Simulation summary

According to HSE06-D3(BJ)//r2SCAN+rVV10, the etch step (*O)(*Si)(*SiH)SiF + HF(g) + H2O(g) → (*Si)(*SiH)SiF2···*OH + H2O(g) (HF adding across the Si-O back bond, with H2O as the proton's relay; O inserted in one of its back bonds) on Si(100)(2×1) with two H atoms per dimer (one on each Si) (simulation box with 1.18 nm² in-plane area) (remark: not checked against measurements) has a simultaneous adsorption energy of both reactant molecules (below zero when bound) of -0.82 eV, a reaction energy from separated reactants to separated products of 0.51 eV, a net energy change from separated reactants to separated products at the best site located of 0.23 eV and a ΔE_rxn from isolated reactants to adsorbed products (before desorption) of -0.23 eV. According to HSE06-D3(BJ)//r2SCAN+rVV10, the etch step (*O)2SiF2 + H2O(g) + H2O(g) → (*O)SiF2(OH) + *OH + H2O(g) (H2O breaking the Si-O back bond, with a second H2O as the proton's relay; once the site has reacted with 1 HF) on (101)-oriented α-cristobalite SiO2 with 4.9 single surface silanol groups per square nanometer (simulation box with 1.63 nm² in-plane area) (remark: not checked against measurements) has a simultaneous adsorption energy of both reactant molecules (below zero when bound) of -1.34 eV, a reaction energy from separated reactants to separated products of -0.16 eV, a net energy change from separated reactants to separated products at the best site located of -0.26 eV, a ΔE_rxn from isolated reactants to adsorbed products (before desorption) of -0.74 eV and an energy required to desorb the volatile reaction product of 0.58 eV. At the RPBE//r2SCAN+rVV10 level, the etch step (*N)2GeF2 + HF(g) + H2O(g) → (*N)GeF3···*NH + H2O(g) (HF adding across the Ge-N back bond, with H2O as the proton's relay; once the site has reacted with 1 HF; Ge in place of the reacting Si atom; the site also has a dative bond to *NH2) on β-Si3N4(0001) with 6.0 NH2 and 6.0 NH per nm² (1.50 nm² cell) (remark: not checked against measurements; a lower adsorbed state, with the proton already passed, may exist) shows a simultaneous adsorption energy of both reactant molecules (below zero when bound) of -0.69 eV. According to RPBE//r2SCAN+rVV10, the etch step (*Ge)2(*GeH)GeH + HF(g) + H2O(g) → (*Ge)2(*GeH)GeF + H2(g) + H2O(g) (HF replacing H, with H2O as the proton's relay) on Ge(100)(2×1) with two H atoms per dimer (one on each Ge) (simulation box with 1.28 nm² in-plane area) (remark: not checked against measurements) has a simultaneous adsorption energy of both reactant molecules (below zero when bound) of -0.02 eV, a reaction energy from separated reactants to separated products of -0.32 eV, a ΔE_rxn from isolated reactants to adsorbed products (before desorption) of -0.34 eV and an E_des (both gaseous products together) of 0.01 eV. According to HSE06-D3(BJ)//r2SCAN+rVV10 with a ωB97M-V cluster correction, the etch step (*Ge)2(*GeH)Si(OH) + HF(g) + HF(g) → (*Ge)2(*GeH)SiF + HF(g) + H2O(g) (HF replacing OH, with a second HF as the proton's relay) on Si0.5Ge0.5(100) with each Si–Ge dimer capped by OH at Si and H at Ge, alternating sides along the row (central Si with r(Si–O) = 1.66 Å and r(Si–Ge) = 2.39, 2.39, 2.46 Å before reaction, scissile bond 1.66 Å, A_cell = 1.22 nm²) (remark: not checked against measurements; one random arrangement of the alloy) has a simultaneous adsorption energy of both reactant molecules (below zero when bound) of -1.07 eV, a reaction energy from separated reactants to separated products of -0.36 eV, a ΔE_rxn from isolated reactants to adsorbed products (before desorption) of -1.22 eV and an E_des (both gaseous products together) of 0.85 eV. At the RPBE//r2SCAN+rVV10 level, the etch step *Ga + *OH + HCl(g) + H2O(g) → *Ga-Cl + H2O(g) + H2O(g) (HCl turning OH into H2O, with H2O as the proton's relay, with its Cl going to Ga) on amorphous InGaZnO4 surface with 6.9 OH nm⁻² (periodic surface cell, 1.16 nm² in area) (remark: not checked against measurements; one patch of a glass that a learned potential made; the surface is metastable, as it has a lower form) shows a joint adsorption energy of both molecules prior to reaction, with negative values for bound states of -0.29 eV, a reaction energy from the separated reactants to the separated products of -0.82 eV, a minimum ΔE_rxn over the sites sampled (separated reactants → separated products) of -0.73 eV, an energy of reaction from the isolated reactants to the adsorbed products, without desorption of -0.77 eV and a combined desorption energy of the two gas-phase products of -0.05 eV.